compound	theory	remark	result
SiH₃CH₂CHCH₂* → CH₂CHCH₂* + SiH₃* on Si-terminated RhSi(011) (MnP-type, b < a < c)	harmonic transition-state theory on rev-vdW-DF2	this method missed its lab check on barriers; it probably has a faster way to split	200 °C forward rate constant, log10(k/s⁻¹) -3.2; 300 °C forward rate constant, log10(k/s⁻¹) -0.2; 400 °C forward rate constant, log10(k/s⁻¹) 1.9; log10 k_b (s⁻¹ per site, unit coverages) at 300 °C -9.1; log10 of the reactive sticking probability at 300 °C -10.0
surface reaction CH₃O_ads → CH₃_ads + O_ads on Ti₅Si₃(0001), Si/Ti termination	harmonic transition-state theory on optB88-vdW//rev-vdW-DF2	the same calculation in rev-vdW-DF2 missed its lab check on barriers; the program warned about an electronic state	200 °C forward rate constant, log10(k/s⁻¹) 4.6; 300 °C forward rate constant, log10(k/s⁻¹) 6.1; 400 °C forward rate constant, log10(k/s⁻¹) 7.2